Crystal, Symmetry, System, Theory, Formation energy [eV/atom], experiment
nickel monogermanide (NiGe), P4/nmm, -, DFT (r2SCAN), -0.14, -
Sr2Mg2CuP3, P6_3/mmc, -, DFT (r2SCAN), -1.07, -
Sc2CS, R-3m, -, r2SCAN+rVV10, -1.58, -
lead tin tetrafluoride (PbSnF4), R-3m, -, r2SCAN+rVV10, -2.44, -
Rb2KSc(BO3)2, P-3m1, -, hybrid DFT (HSE06), -2.50, -
SrCdAsF, P4/nmm, -, r2SCAN+rVV10, -2.08, -
Hf5Te4, I4/m, -, DFT (r2SCAN), -0.72, -
NaMgPt2, P4/mmm, -, DFT (PBE), -0.49, -
β-beryllium monoxide, -, -, DFT (r2SCAN), -2.96, BeO (P63mc): formation enthalpy = -609.4 kJ/mol (298 K)
niobium(III) nitride (NbN), R-3m, -, DFT (PBEsol), -1.23, NbN (hexagonal): formation enthalpy = -56.8 kcal/mol
In2ZrBr3Cl3, P1, -, r2SCAN+rVV10, -1.47, -
TiF2, P-3m1, no spin, r2SCAN+rVV10, -2.98, -
lithium aluminium chloride (LiAlCl4), P2/c, -, r2SCAN+rVV10, -1.91, -
ScPtAs, F-43m, -, r2SCAN+D4, -1.26, -
ScIn2P3S12, C2, nonmagnetic calculation, r2SCAN+rVV10, -0.64, -
Zr3Ti3NiTe2, P-62m, -, DFT (r2SCAN), -0.62, -